Calculated properties

Crystal	Symmetry	System	Theory	Result
Al3GaN2As2	Amm2	-	DFT-HSE06	density of states within about 0.2 eV of the Fermi energy 0.081 states/eV per atom
BaCuGaGe2	I-4m2	on the lattice of BaAgGaGe2	rev-vdW-DF2	density of states within about 0.2 eV of the Fermi energy 0.333 states/eV per atom
L12 ZrPt3	Pm-3m	+1.5% biaxial strain in the (001) plane	DFT-HSE06	density of states within about 0.2 eV of the Fermi energy 0.094 states/eV per atom; strain energy 7.836 meV atom⁻¹; avg. in-plane stress (+ = tension) 5.048 GPa
Y2ZrScP2	Immm	-1.6% biaxial strain in the (001) plane	DFT-HSE06	density of states within about 0.2 eV of the Fermi energy 0.827 states/eV per atom; strain energy 5.826 meV atom⁻¹; avg. in-plane stress (+ = tension) -2.921 GPa
Ta2Te	P4/nmm	-	r2SCAN+rVV10	density of states within about 0.2 eV of the Fermi energy 0.702 states/eV per atom
ZrRuSn	P-62m	-	optB86b-vdW	density of states within about 0.2 eV of the Fermi energy 0.610 states/eV per atom
Au2Al	C2/m	-	PBEsol+D3	density of states within about 0.2 eV of the Fermi energy 0.245 states/eV per atom
BAl3PSb3	R3m	-	DFT-PBEsol	density of states within about 0.2 eV of the Fermi energy 0.092 states/eV per atom
Ca2CuN2	I4/mmm	-	DFT-HSE06	density of states within about 0.2 eV of the Fermi energy 0.531 states/eV per atom
cubic Laves phase TaCr2	-	+1% uniaxial strain along [111]	DFT (LDA)	density of states within about 0.2 eV of the Fermi energy 1.065 states/eV per atom
PdAuIn2	P-3m1	+3% biaxial strain in the (0001) plane, other dimensions held	HSE12	density of states within about 0.2 eV of the Fermi energy 0.341 states/eV per atom; avg. Fermi velocity vF 11.05 10⁵ m/s; strain energy 20.31 meV atom⁻¹; avg. in-plane stress (+ = tension) 4.795 GPa
AgCuAl2	I-4m2	-	DFT-HSE06	density of states within about 0.2 eV of the Fermi energy 0.295 states/eV per atom; avg. Fermi velocity vF 10.87 10⁵ m/s
AgSO4	I-4	-	r2SCAN+D4	density of states within about 0.2 eV of the Fermi energy 0.606 states/eV per atom
CaLaAuCu	Amm2	-	DFT-PBEsol	density of states within about 0.2 eV of the Fermi energy 0.735 states/eV per atom; avg. Fermi velocity vF 3.921 10⁵ m/s; Hill-averaged shear modulus GH 20.36 GPa; Hill-averaged Young's modulus 54.45 GPa; ν_VRH 0.337; longitudinal wave velocity of the polycrystalline aggregate 3.341 km/s
CrB-type calcium monosilicide	-	-3% uniaxial strain along [100], other dimensions held	DFT-HSE06	density of states within about 0.2 eV of the Fermi energy 0.332 states/eV per atom; avg. Fermi velocity vF 4.637 10⁵ m/s; strain energy 7.222 meV atom⁻¹; uniaxial normal stress (compression negative) -3.313 GPa
YRh2Ga3	P6/mmm	-	MS0	density of states within about 0.2 eV of the Fermi energy 0.528 states/eV per atom
Zr2PdGa	P4/mmm	-	rev-vdW-DF2	density of states within about 0.2 eV of the Fermi energy 0.725 states/eV per atom
Mg2SiGe2	Cm	-	DFT-PBEsol	density of states within about 0.2 eV of the Fermi energy 0.266 states/eV per atom; Hill-averaged shear modulus GH 14.50 GPa; Hill-averaged Young's modulus 39.92 GPa; ν_VRH 0.376; longitudinal wave velocity of the polycrystalline aggregate 4.543 km/s; transverse elastic wave velocity in the polycrystal 2.024 km/s
Ti4AlC2As	P-6m2	-	rVV10	density of states within about 0.2 eV of the Fermi energy 0.577 states/eV per atom
Ba2As	I4/mmm	+3% biaxial strain in the (100) plane, other dimensions held	HSE03	density of states within about 0.2 eV of the Fermi energy 0.411 states/eV per atom; strain energy 15.19 meV atom⁻¹; avg. in-plane stress (+ = tension) 2.046 GPa
Hg2Pd3	C2/m	on the lattice of Hg2Ag3	DFT-r2SCAN	density of states within about 0.2 eV of the Fermi energy 0.435 states/eV per atom
Hf3MnO	Pm-3m	-	revTPSS	density of states within about 0.2 eV of the Fermi energy 0.618 states/eV per atom; spin polarization P close to the Fermi level -13.91 %; largest local magnetic moment (spin contribution) 3.161 μB
PtNiAl2	I-4m2	-	DFT (LDA)	density of states within about 0.2 eV of the Fermi energy 0.244 states/eV per atom; avg. Fermi velocity vF 7.617 10⁵ m/s
Cu3Ti	Fm-3m	-	DFT-r2SCAN	density of states within about 0.2 eV of the Fermi energy 0.719 states/eV per atom; avg. Fermi velocity vF 3.447 10⁵ m/s